First-principles data

The O–Si complex (O_i–Si_Hf) in ordered Hf0.5Zr0.5O2 (space group Pc) (polar orthorhombic phase, Hf and Zr in alternate (001) planes, charge -2, at a 3-fold site of O, C1 symmetry, atom: the defect's Si, with 4 O as neighbours) was studied in r²SCAN, where its single-atom spring constant k_max along the stiffest direction with all other atoms clamped equals 35.8 eV/Å², its second-largest eigenvalue of the single-atom Hessian (all other atoms frozen) equals 34.8 eV/Å² and its minimum principal value of the onsite force-constant tensor Φ_ii (all other atoms clamped) equals 30.7 eV/Å².

The H–Hf complex (H_i–Hf_Y) in C-type Y2O3 (charge -1, C1 symmetry, atom: the defect's H, with 4 Y and 6 O as neighbours) was studied in r²SCAN, where its single-atom spring constant k_max along the stiffest direction with all other atoms clamped equals 5.02 eV/Å², its second-largest eigenvalue of the single-atom Hessian (all other atoms frozen) equals 4.47 eV/Å², its minimum principal value of the onsite force-constant tensor Φ_ii (all other atoms clamped) equals 3.10 eV/Å² and its harmonic zero-point energy difference (H minus D) equals 57 meV.

Within r²SCAN, the Sn–N complex (Sn_Ge–N_Ge) in Ge (at the measured lattice, charge -1, Cs symmetry, atom: the defect's N, with 2 Ge and 1 Sn as neighbours) (remark: the structure may be metastable in r2SCAN) is found to have a single-atom spring constant k_max along the stiffest direction with all other atoms clamped of 18.6 eV/Å², a second-largest eigenvalue of the single-atom Hessian (all other atoms frozen) of 14.1 eV/Å² and a minimum principal value of the onsite force-constant tensor Φ_ii (all other atoms clamped) of 1.59 eV/Å².

Within r²SCAN, interstitial O (O_i) in InP (charge 0, C1 but nearly Cs symmetry, atom: the defect's O, with 1 P and 1 In as neighbours) (remark: the defect has a further local mode, which wasn't calculated) is found to have a single-atom spring constant k_max along the stiffest direction with all other atoms clamped of 41.2 eV/Å², a second-largest eigenvalue of the single-atom Hessian (all other atoms frozen) of 4.48 eV/Å² and a minimum principal value of the onsite force-constant tensor Φ_ii (all other atoms clamped) of 0.81 eV/Å².